First-principles data

At the DFT-PBEsol level, Al2HfMoO8 in Cm, no. 8 shows a volume of 11.9 A^3/atom.

At the PET-OMAD-S (machine-learned potential) level, GeSb2SnTe5 in Cm, no. 8 shows a volume of 31.0 A^3/atom.